{"formula": "MgO2Zn", "sg": "No. 31", "case": "+1.5% uniaxial strain along [001]", "xc": "PBE", "length of lattice vector a [Å]": 3.286, "lattice parameter b [Å]": 5.646, "c lattice constant [Å]": 5.320, "ρ [g/cm^3]": 4.094, "avg. NN distance rNN [Å]": 1.993, "minimum first-shell coordination distance d_min of Zn [Å]": 2.000}